Computed values

Task: estimate the LDA result for manganese substituting for rhenium in Re₂Al [I4/mmm] (1 in every 18 substituted).
Answer: average DOS within approximately ±0.4 eV of the Fermi level 0.452 states/eV per atom

Task: estimate the r²SCAN result for a neutral N vacancy in HfZrN2 [R-3m] (28-atom cell).
Answer: average DOS within approximately ±0.4 eV of the Fermi level 0.324 states/eV per atom

Q: What does LDA give for iodine substituting for tellurium (next to 3 Hf) in HfZrS₂Te₂ [P3m1] (doped with 25% iodine)?
A: The average DOS within approximately ±0.4 eV of the Fermi level is 0.384 states/eV per atom.

Q: What does GGA-PBE give for SrCu₄As₂ [R-3m]?
A: The average DOS within approximately ±0.4 eV of the Fermi level is 0.223 states/eV per atom.

Task: estimate the r²SCAN result for tin substituting for aluminum in In₂AlAsSb₂ [P3m1] (1 in every 4 substituted).
Answer: average DOS within approximately ±0.4 eV of the Fermi level 0.098 states/eV per atom

Task: estimate the LDA result for Zr substituting for Ti in Ti2CoNiSi8 [Cmmm] (1 in 4).
Answer: average DOS within approximately ±0.4 eV of the Fermi level 0.385 states/eV per atom

Task: estimate the LAK result for a neutral nitrogen self-interstitial in VMoN₂ [P-6m2] (32-atom host supercell).
Answer: average DOS within approximately ±0.4 eV of the Fermi level 0.450 states/eV per atom

Q: What does r²SCAN give for HfZrSe₂Te₂ [P3m1]?
A: The average DOS within approximately ±0.4 eV of the Fermi level is 0.131 states/eV per atom.

Task: estimate the GGA-PBEsol result for N substituting for O (next to 2 Nb and 1 Ti) in TiNbO4 [Imm2] (12.5% N) (remark: doubtful).
Answer: average DOS within approximately ±0.4 eV of the Fermi level 0.298 states/eV per atom

Task: estimate the RPBE result for a neutral tin vacancy in Li₅Sn₂ [R-3m] (28-atom host supercell).
Answer: average DOS within approximately ±0.4 eV of the Fermi level 0.235 states/eV per atom

Q: What does LDA give for niobium substituting for zirconium in ZrTiN₂ [R-3m] (1 in every 7 substituted)?
A: The average DOS within approximately ±0.4 eV of the Fermi level is 0.383 states/eV per atom.

Q: What does LDA give for tin substituting for bismuth (site 6 of 8) in Bi₈TeSe₃ [P3m1] (1 in every 32 substituted)?
A: The average DOS within approximately ±0.4 eV of the Fermi level is 0.462 states/eV per atom.